Simulation summary

When YLuH2O2S2 (Pm, No. 6) is calculated with MACE-MPA-0 (machine-learned potential), the E_f is -2.15 eV atom⁻¹. When RuCoCuAl (P4mm, No. 99) (+3% shear strain between [001] and [110]) is calculated with MVS, the DOS within ~0.2 eV of EF is 0.849 states/eV per atom, the Fermi velocity averaged over the Fermi surface is 3.149 10⁵ m/s, the spin polarisation in the vicinity of the Fermi level is -69.61 % and the largest local magnetic moment (spin contribution) is 1.465 Bohr magnetons. We ran DFT-PBEsol on BaMn2As2 (I4/mmm, No. 139) (+1% biaxial strain in the (100) plane) and found that its net magnetic moment μ is 0.00 μ_B/atom. We ran HSE03 on NiAl3 (P63/mmc, No. 194) (on the lattice of IrAl3) and found that its DOS within ~0.2 eV of EF is 0.392 states/eV per atom. We ran rigid-ion Morse (force field) on rock-salt CaO (Fm-3m, No. 225) (+2.4% uniaxial strain along [110], other dimensions held) and found that its ΔE vs. the undeformed cell is 4.698 meV per atom and its uniaxial tensile stress (negative in compression) is 4.487 GPa. We ran DFT-PBEsol on Fe5Si (P-3m1, No. 164) and found that its net magnetic moment μ is 1.57 μ_B/atom. When C8H4N2Se2 (P21/c, No. 14) (at 1.5 GPa) is calculated with HSE06+D3, the atomic volume is 11.6 A^3/atom. When Mo3NbSe8 (P-6m2, No. 187) is calculated with rev-vdW-DF2, the E_f is -0.72 eV atom⁻¹.